Computed values

Compound & Symmetry & Case & Theory & Remark & Result \\
\hline
ZrSeTe & P3m1 & 2D slab, 2-layer stack & PBE+D3(BJ) & - & density of states within about 0.2 eV of the Fermi level 0.244 states/eV per atom \\
MnRh2Pd2In & Pm & - & PBEsol & - & energy of formation -0.22 eV/atom \\
PbHCl & P63/mmc & neutral missing Cl atom (VCl), cell size N_atoms = 24 & PBEsol & - & density of states within about 0.4 eV of the Fermi level 0.158 states/eV per atom \\
Heusler TiCo2Sn & Fm-3m & neutral Sn-on-Co antisite, 32-atom cell & PBEsol & - & mean outward shift of the defect site's first shell of neighbours 0.138 Å; largest shift of a host atom 0.159 Å \\
Ga3Al2PSb3As & Cm & - & PBE+D3 & doubtful: it includes the strain energy of another functional's geometry & energy of formation -0.26 eV/atom \\
Ca2PbTiO6 & I4/m & - & PBEsol & - & hole mass (harmonic mean over directions) 2.778 m_e \\
Au4CoCuSn2 & I4mm & - & PBEsol & - & energy of formation 0.06 eV/atom \\
CdO & Fm-3m & neutral Cu interstitial, 32-atom cell & r2SCAN & - & density of states within about 0.4 eV of the Fermi level 0.036 states/eV per atom \\